Computed values

RbAgTe [P63/mmc] was studied in GAM, where its C13 equals 7.63 GPa, its C33 equals 22.32 GPa, its C44 equals 7.87 GPa, its Poisson's ratio (Hill) equals 0.254, its aggregate compressional wave velocity V_P equals 2.675 km s⁻¹ and its polycrystalline transverse sound velocity equals 1.536 km s⁻¹.

the zinc scandium gallium oxide Zn2ScGa3O8 [R-3m] was studied in PBEsol, where its C13 equals 111.9 GPa, its C33 equals 308.1 GPa, its C44 equals 66.90 GPa, its Poisson's ratio (Hill) equals 0.313, its aggregate compressional wave velocity V_P equals 6.998 km s⁻¹ and its polycrystalline transverse sound velocity equals 3.653 km s⁻¹.

the Mg-Sc-Sn compound MgSc2Sn [P4/mmm] was studied in PBEsol, where its C13 equals 55.65 GPa, its C33 equals 96.84 GPa, its C44 equals 61.80 GPa, its polarization-averaged intraband plasma energy equals 3.547 eV, its in-plane Drude plasma frequency equals 3.784 eV and its c-axis Drude plasma frequency equals 3.017 eV.

Within PBEsol, the magnesium zinc oxide MgZn4O5 [R3m] is found to have a C13 of 94.96 GPa, a C33 of 226.7 GPa, a C44 of 34.79 GPa, a Poisson's ratio (Hill) of 0.368, an aggregate compressional wave velocity V_P of 6.157 km s⁻¹ and a polycrystalline transverse sound velocity of 2.817 km s⁻¹.

the yttrium manganese gallium carbide YMn2Ga2C [P4/mmm] was studied in HISS, where its C13 equals 51.56 GPa, its C33 equals 147.5 GPa, its C44 equals 66.31 GPa, its highest spin magnetic moment among all atomic sites equals 3.510 μ_B, its Poisson's ratio (Hill) equals 0.217 and its aggregate compressional wave velocity V_P equals 5.511 km s⁻¹.

V2In [I4/mmm] was studied in HSE06, where its C13 equals 91.85 GPa, its C33 equals 214.3 GPa, its C44 equals 114.9 GPa, its Poisson's ratio (Hill) equals 0.234, its aggregate compressional wave velocity V_P equals 6.027 km s⁻¹ and its polycrystalline transverse sound velocity equals 3.550 km s⁻¹.

Within N12, the barium calcium oxide BaCaO2 [P63/mmc] is found to have a C13 of 47.05 GPa, a C33 of 190.8 GPa, a C44 of 43.65 GPa, a Poisson's ratio (Hill) of 0.276, an aggregate compressional wave velocity V_P of 5.399 km s⁻¹ and a polycrystalline transverse sound velocity of 3.003 km s⁻¹.

the rubidium yttrium thallium sulfide RbY2TlS4 [P-6m2] was studied in PBEsol, where its C13 equals 29.24 GPa, its C33 equals 87.83 GPa, its C44 equals 26.55 GPa, its Poisson's ratio (Hill) equals 0.261, its aggregate compressional wave velocity V_P equals 4.216 km s⁻¹ and its polycrystalline transverse sound velocity equals 2.399 km s⁻¹.

Within SOGGA11, the Ca-Ru-Ga compound CaRuGa2 [P4/mmm] is found to have a C13 of 48.11 GPa, a C33 of 120.8 GPa, a C44 of 48.92 GPa, a Poisson's ratio (Hill) of 0.248, an aggregate compressional wave velocity V_P of 4.724 km s⁻¹ and a polycrystalline transverse sound velocity of 2.735 km s⁻¹.

the Ru-Zn-Ga compound RuZnGa2 [P4/mmm] was studied in r²SCAN (remark: doubtful: it relaxed to a cell whose proportions differ from the given one's by over 8%), where its C13 equals 137.1 GPa, its C33 equals 194.4 GPa, its C44 equals 68.82 GPa, its polarization-averaged intraband plasma energy equals 6.199 eV, its in-plane Drude plasma frequency equals 5.999 eV and its c-axis Drude plasma frequency equals 6.580 eV.

the cesium lithium telluride CsLiTe [P4/nmm] was studied in PBEsol, where its C13 equals 11.70 GPa, its C33 equals 26.95 GPa, its C44 equals 6.66 GPa, its Poisson's ratio (Hill) equals 0.265, its aggregate compressional wave velocity V_P equals 2.646 km s⁻¹ and its polycrystalline transverse sound velocity equals 1.496 km s⁻¹.

the strontium calcium sulfide SrCaS2 [R-3m] was studied in r²SCAN, where its C13 equals 35.72 GPa, its C33 equals 98.91 GPa, its C44 equals 45.64 GPa, its Poisson's ratio (Hill) equals 0.223, its aggregate compressional wave velocity V_P equals 5.860 km s⁻¹ and its polycrystalline transverse sound velocity equals 3.498 km s⁻¹.

VMn3Ge2C2 [P3m1] was studied in PBEsol, where its C13 equals 145.9 GPa, its C33 equals 324.6 GPa, its C44 equals 122.8 GPa, its highest spin magnetic moment among all atomic sites equals 1.718 μ_B, its Poisson's ratio (Hill) equals 0.282 and its aggregate compressional wave velocity V_P equals 6.653 km s⁻¹.

Cs3AuI2 [I4/mmm] was studied in HISS+SOC, where its C13 equals 2.38 GPa, its C33 equals 21.16 GPa, its C44 equals 2.42 GPa, its Poisson's ratio (Hill) equals 0.288, its aggregate compressional wave velocity V_P equals 1.868 km s⁻¹ and its polycrystalline transverse sound velocity equals 1.020 km s⁻¹.

Cd2Pb2S3Se [R-3m] was studied in PBEsol, where its C13 equals 52.57 GPa, its C33 equals 100.0 GPa, its C44 equals 36.53 GPa, its Poisson's ratio (Hill) equals 0.311, its aggregate compressional wave velocity V_P equals 3.844 km s⁻¹ and its polycrystalline transverse sound velocity equals 2.011 km s⁻¹.

the Ba-La compound Ba3La [I4/mmm] was studied in PBEsol, where its C13 equals 8.58 GPa, its C33 equals 17.05 GPa, its C44 equals 13.68 GPa, its Poisson's ratio (Hill) equals 0.200, its aggregate compressional wave velocity V_P equals 2.189 km s⁻¹ and its polycrystalline transverse sound velocity equals 1.340 km s⁻¹.

PbCs2F2Cl2 [I4/mmm] was studied in PBEsol, where its C13 equals 8.73 GPa, its C33 equals 35.14 GPa, its C44 equals 5.17 GPa, its Poisson's ratio (Hill) equals 0.303, its aggregate compressional wave velocity V_P equals 2.851 km s⁻¹ and its polycrystalline transverse sound velocity equals 1.514 km s⁻¹.

BeAg2SiS4 [I-4] was studied in PBEsol, where its C13 equals 66.64 GPa, its C33 equals 93.47 GPa, its C44 equals 26.44 GPa, its Poisson's ratio (Hill) equals 0.359, its aggregate compressional wave velocity V_P equals 5.139 km s⁻¹ and its polycrystalline transverse sound velocity equals 2.412 km s⁻¹.

the Rh-Cu-Ga compound RhCu2Ga [P4/mmm] was studied in PBEsol, where its C13 equals 139.4 GPa, its C33 equals 260.4 GPa, its C44 equals 99.72 GPa, its Poisson's ratio (Hill) equals 0.316, its aggregate compressional wave velocity V_P equals 5.423 km s⁻¹ and its polycrystalline transverse sound velocity equals 2.811 km s⁻¹.

Rb3KS2 [P-4m2] was studied in PBEsol, where its C13 equals 11.04 GPa, its C33 equals 32.28 GPa, its C44 equals 6.87 GPa, its Poisson's ratio (Hill) equals 0.303, its aggregate compressional wave velocity V_P equals 3.268 km s⁻¹ and its polycrystalline transverse sound velocity equals 1.737 km s⁻¹.

KGaTe2 [I4/mcm] was studied in PBEsol, where its C13 equals 8.34 GPa, its C33 equals 60.14 GPa, its C44 equals 10.86 GPa, its Poisson's ratio (Hill) equals 0.245, its aggregate compressional wave velocity V_P equals 2.779 km s⁻¹ and its polycrystalline transverse sound velocity equals 1.614 km s⁻¹.

the scandium indium telluride ScInTe2 [R-3m] was studied in r²SCAN, where its C13 equals 21.23 GPa, its C33 equals 55.31 GPa, its C44 equals 28.78 GPa, its Poisson's ratio (Hill) equals 0.227, its aggregate compressional wave velocity V_P equals 3.402 km s⁻¹ and its polycrystalline transverse sound velocity equals 2.022 km s⁻¹.

MgGeSe2 [P63mc] was studied in rVV10, where its C13 equals 19.36 GPa, its C33 equals 70.69 GPa, its C44 equals 3.95 GPa and its Poisson's ratio (Hill) equals 0.398.

Within PBEsol, the barium lead telluride BaPb2Te3 [P-3m1] is found to have a C13 of 32.43 GPa, a C33 of 58.33 GPa, a C44 of 36.74 GPa, a Poisson's ratio (Hill) of 0.269, an aggregate compressional wave velocity V_P of 3.099 km s⁻¹ and a polycrystalline transverse sound velocity of 1.743 km s⁻¹.

Within HSE06, InSb2O4Br [P4/mmm] is found to have a C13 of 35.33 GPa, a C33 of 89.11 GPa, a C44 of 22.06 GPa, a Poisson's ratio (Hill) of 0.289, an aggregate compressional wave velocity V_P of 4.548 km s⁻¹ and a polycrystalline transverse sound velocity of 2.478 km s⁻¹.

Within PBEsol, the strontium magnesium hydride SrMg2H6 [P4/mmm] is found to have a C13 of 30.36 GPa, a C33 of 85.87 GPa, a C44 of 15.66 GPa, a Poisson's ratio (Hill) of 0.266, an aggregate compressional wave velocity V_P of 5.988 km s⁻¹ and a polycrystalline transverse sound velocity of 3.380 km s⁻¹.

Within GFN1-xTB (tight binding), the copper cadmium iodide Cu2CdI4 [I-42m] is found to have a C13 of 13.91 GPa, a C33 of 28.97 GPa, a C44 of 13.18 GPa, a Poisson's ratio (Hill) of 0.265, an aggregate compressional wave velocity V_P of 2.536 km s⁻¹ and a polycrystalline transverse sound velocity of 1.435 km s⁻¹.

Within PBEsol, the titanium zinc germanide Ti3Zn2Ge [P4/mmm] is found to have a C13 of 94.27 GPa, a C33 of 193.1 GPa, a C44 of 87.47 GPa, a highest spin magnetic moment among all atomic sites of 0.091 μ_B, a polarization-averaged intraband plasma energy of 4.241 eV and an in-plane Drude plasma frequency of 4.840 eV.

Within PBEsol, the potassium rhodium telluride KRhTe2 [P-3m1] is found to have a C13 of 26.63 GPa, a C33 of 59.96 GPa, a C44 of 22.13 GPa, a Poisson's ratio (Hill) of 0.266, an aggregate compressional wave velocity V_P of 3.658 km s⁻¹ and a polycrystalline transverse sound velocity of 2.064 km s⁻¹.

Within HSE06, CsRbLi2S2 [P4mm] is found to have a C13 of 13.54 GPa, a C33 of 23.25 GPa, a C44 of 11.40 GPa, a Poisson's ratio (Hill) of 0.228, an aggregate compressional wave velocity V_P of 3.458 km s⁻¹ and a polycrystalline transverse sound velocity of 2.052 km s⁻¹.

Within PBEsol, the calcium iridium hydride Ca2IrH5 [I4mm] is found to have a C13 of 27.32 GPa, a C33 of 113.0 GPa, a C44 of 36.41 GPa, a Poisson's ratio (Hill) of 0.214, an aggregate compressional wave velocity V_P of 4.605 km s⁻¹ and a polycrystalline transverse sound velocity of 2.778 km s⁻¹.

Within PBEsol, LiTlTiF6 [P312] is found to have a C13 of 19.06 GPa, a C33 of 40.54 GPa, a C44 of 12.14 GPa, a Poisson's ratio (Hill) of 0.318, an aggregate compressional wave velocity V_P of 3.206 km s⁻¹ and a polycrystalline transverse sound velocity of 1.657 km s⁻¹.